DFT results

At the r²SCAN+rVV10 level, w-AlN with 6.25% Hf and 2.08% compensating vacancies on the cation sublattice ((0001) film at +3% biaxial strain, one quasi-random Al44Hf3N48 cell) (remark: this method missed its lab check) shows a thickness-mode electromechanical coupling coefficient kt² of 22.3 %.
At the DFT (r2SCAN) level, Al₀.₆₇Sc₀.₃₃N (wurtzite), Ga content 16.7% of cation sites (stress-free, one quasi-random Al24Sc16Ga8N48 cell) (remark: the same calculation in r2SCAN+rVV10 missed its lab check) shows a thickness-mode electromechanical coupling coefficient kt² of 16.3 %.